According to r2SCAN with semicore states, a Zn atom (bonded to 5 O at 1.94 to 2.22 Å) in amorphous In-Ga-Zn oxide (In:Ga:Zn = 2:1:3) (defect-free, quenched sample 5) (remark: such values missed their lab check; a learned potential made the glass) has a QCC C_Q for Zn-67 of -23.9 MHz.

According to r2SCAN molecular dynamics, a recoiling Si atom in Si2N2O (sinoite structure, axes c < b < a, bonded to 3 N and 1 O, 200-atom cell at 0 K, kicked about 3° off [001], 12° from pointing at a bonded neighbour, on a line that passes 0.2 Å from the Si atom 4.8 Å ahead, one trajectory after a recoil of 22.6 eV) has a number of surviving N vacancies of 1, a number of surviving O vacancies of 0.00, a number of surviving Si vacancies of 0.00, a final N_int + N_off-site + N_antisite of 1, a number of replacement atoms (excluding antisites) of 1 and a final PKA displacement of 0.2 Å.

At the hybrid DFT (HSE06) level, interstitial Ga in α-quartz GeO2 [P3121] (in the lowest form on its migration path) (remark: a rival form or path lies close; not checked against measurements) shows a ΔV_rel (q = +3, E_F = E_V) of -1.5 Å3 and a defect relaxation volume in charge state +3 at E_F = E_CBM of 25.4 Å3.

According to LAK on r2SCAN geometries, a Zn atom (bonded to 4 O at 1.90 to 2.13 Å) in amorphous In-Zn oxide (In:Zn = 1:3) (defect-free, quenched sample 5) (remark: such values missed their lab check; a learned potential made the glass) has a QCC C_Q for Zn-67 of 26.2 MHz.

At the RPBE on r2SCAN+rVV10 geometries level, a slab of hexagonal wurtzite Al₀.₇₅Y₀.₂₅N(0001) in contact on both sides with the (0001) surface of short-circuited cobalt electrodes (8 cation planes thick, ordered alloy with zigzag chains of the rarer cation, hcp Co strained to fit the film, abrupt single-domain model) (remark: not checked against measurements) shows a normal component of the electric field within the film (negative if directed against the polarisation) of 1.4 MV/cm.

According to harmonic transition-state theory on optB88-vdW//rev-vdW-DF2, the reaction Hf(CH3)2* → Hf(CH3)* + CH3* on Si-terminated HfSi(210) (axes b < c < a) (remark: the same calculation in rev-vdW-DF2 missed its lab check on barriers) has a 200 °C forward rate constant, log10(k/s⁻¹) of -2.1, a 300 °C forward rate constant, log10(k/s⁻¹) of 0.5, a 400 °C forward rate constant, log10(k/s⁻¹) of 2.3 and a log₁₀(k_−1/s⁻¹), reverse step, per site with θ = 1 for each reacting adsorbate, T = 300 °C of 10.6.

According to DFT (r2SCAN), Ru₂Al₃ [I4/mmm] (Os2Al3-type structure, in tension along [110], other stresses relaxed) (remark: past the first instability in r2SCAN) has a stiffness of the softest long-wavelength acoustic mode at a tensile strain of 10% of 8.1 GPa, a stiffness of the softest long-wavelength acoustic mode at a tensile strain of 12.5% of -16.2 GPa and a stiffness of the softest long-wavelength acoustic mode at a tensile strain of 20% of -31.6 GPa.

According to rev-vdW-DF2, ZrSe₂ under SnSSe (Se-Sn-S from the bottom), AbC BaC-stacked bilayer (sites lettered from the bottom, anions in capitals, strained to a common lattice) (remark: not checked against measurements) has a theoretical VBM–CBM gap of 0.30 eV.

According to r2SCAN-D4//ωB97X-D3(BJ), the reactant complex of the gas-phase abstraction Rh(Me-amd)(CO)2 + CH3 → Rh(CH3NC(CH3)NCH2)(CO)2 + CH4 (doublet; Me-amd: N,N'-dimethylacetamidinate) (remark: not checked against measurements) has an enthalpy relative to the separated reactants at 298 K of 0.2 kJ/mol.

According to DFT (r2SCAN), the tin–hydrogen complex (Sn_In–Hᵢ) in CuAu-I ordered In₀.₅Ga₀.₅As (In and Ga in alternate (001) planes (the real alloy is mostly random), charge 0, Cs symmetry) has a defect bond length d_H-Sn from a single-k-point calculation in the 64-site supercell of 1.815 Å and a net integrated spin magnetization of 0 μ_B.

According to r2SCAN on r2SCAN+rVV10 geometries, a surface Cu atom (bonded to 9 Cu, and to O of the adsorbate; level with the adsorbate-free surface's top heavy atom; one of 3 alike) beside intact adsorbed OCH3 on bare Cu(111) (coverage 1.14 per nm²) has a net Bader charge of the copper atom in the ground state of 0.19 e and a Bader charge on Cu in the core-hole state, including the charge of the hole of 0.68 e.

According to DFT (r2SCAN), a Ga atom (bonded to 5 O; to 4 O without the defect; 3.47 Å from the defect) at interstitial H (charge -1; as a hydroxyl; nearest metals Ga at 2.3 Å, Ga at 2.5 Å, Ga at 2.6 Å, Ga at 2.7 Å and Ga at 2.9 Å) in amorphous oxide of In and Ga in the atomic ratio 1:5 (remark: not checked against measurements; a learned potential made the glass; metals trap two of the electrons, and in HSE06 such forms are almost never as stable as charge +1; includes a lasting rearrangement of the glass; without the cell's charged background, about 0.2 eV higher per unit of positive charge; with the core hole its sign may differ) has an initial-state Ga 1s core-level binding energy shift relative to the Ga average in the defect-free film of -0.60 eV and a Ga 1s binding energy shift in the initial-state approximation, relative to the same atom without the defect of -0.57 eV.